An F atom (bonded to Hf; one of 4 alike) of intact adsorbed HfF4 on Si(100)(2×1) with 0.5 ML OH and 0.5 ML H paired on each dimer, with OH confined to one side of the row (θ = 0.85 nm⁻²) was studied in HSE06 ΔSCF on r2SCAN+rVV10 geometries (remark: not checked against measurements), where its ΔBE(F 1s) vs. F bonded to Hf in HfF4(g) equals -3.22 eV. A vacancy of O in cubic Y2O3 (space group Ia-3) (charge +1, spin 1/2, about C1 symmetry, nucleus: O with 4 Y at 2.24 to 2.34 Å, 4.54 Å from the atom with the most spin) was studied in PBEsol on HSE06 geometries, where its ¹⁷O Fermi contact term equals -7.57 MHz, its anisotropic ¹⁷O hyperfine coupling constant b (A∥ = a + 2b) equals -1.92 MHz, its e²qQ/h for ¹⁷O equals 0.62 MHz and its site spin magnetisation (Voronoi-cell integration) equals 0.032 electrons.